formula, symmetry, system, lab value, theory, remark, calculated band gap [eV]
Zn5S3SeTe, "Imm2, no. 44", -, -, r2SCAN meta-GGA, -, 1.63
w-BN, P63mc, -, "BN (hexagonal, P63/mmc): band gap = 5.8 eV (direct)", DFT-LDA, -, 4.92
Ta3Si, "P4_2/n, no. 86", uniaxial [001] strain of +1.6%, "unstrained Ta3Si (A15, Pm-3n): band gap = 0 eV (a metal, no gap)", DFT (PBEsol), -, 0.00
Cd6S2Se3Te, "P31m, no. 157", uniaxial [0001] strain of -1.2%, -, HSE06@PBE, -, 1.67
Hf2TiMoC4, "C2/m, no. 12", uniaxial [010] strain of -1%, -, WC, -, 0.00
RuAuAg2, "Pmm2, no. 25", -, -, DFT (PBEsol), -, 0.00
Sc2Se2Te, -, "sheet, ε_biax = +1.2% in plane", -, DFT (PBEsol), -, 1.05
In3Ag5O4, "Cm, no. 8", P = 10 GPa, -, PBEsol0, -, 0.00
VTaC2, "P-6, no. 174", P = 10 GPa, -, DFT (PBEsol), -, 0.00
CdZn2SeTe2, Cm, "+2.4% biaxial strain in the (010) plane, other dimensions held", -, PBE0@PBE, -, 1.90
ScCu2InO4, "P-3m1, no. 164", -, -, GLLB-SC, -, 2.25
NiPd, "C2/m, no. 12", -, -, AM05, -, 0.00
Al2S3 (aluminum sulfide), "P-3m1, no. 164", -, Al2S3 (wurtzite): band gap = 4.1 eV (298 K), DFT-LDA, -, 0.80
Tl2InGaSe4, "I-42m, no. 121", -, -, HSE06@PBE, -, 1.16
Dy2IrNi, "Fm-3m, no. 225", "[001] axis strained by +1.5%, remaining dimensions unchanged", -, DFT (PBEsol), -, 0.00
Ge3Si, Pmn21, -, -, DFT (PBE), doubtful: the gap is so narrow that the bands may be crossed or inverted, 0.12
NbW3S7Se, "P3m1, no. 156", uniaxial [1-100] strain of +1%, -, DFT (PBE), -, 0.00
AlCo6InN2, "P4/mmm, no. 123", in the unit cell of ScCo6InN2, -, DFT (PBE), -, 0.00
Na2MgPbO4, I-4m2, at 3 GPa, -, DFT (PBEsol), -, 1.39
BAlNSb, "R3m, no. 160", P = 4 GPa, -, rSCAN, -, 0.00
PbSi5N8, R-3m, -0.75% biaxial strain in the (0001) plane, -, GFN1-xTB (tight binding), -, 1.91
Nb3CoPd2Ge3, "Amm2, no. 38", -, -, r2SCAN meta-GGA, -, 0.00
Sr6CN2S, P4/mmm, -, -, r2SCAN meta-GGA, -, 0.34
high tridymite (silica), -, P = 2 GPa, SiO2 (phase not stated) at ambient pressure: band gap = 9.0 eV (300 K), HSE06@PBE, -, 7.24